DFT (PBEsol) gives MoFr2OI5 (space group I4mm, No. 107) (uniaxially strained by -4.5% along [110]) (remark: not the ground state) a net magnetic moment μ of 0.11 μB/atom.
DFT (PBEsol) gives FeSbS (space group Pmn21, No. 31) a net magnetic moment μ of 0.20 μB/atom.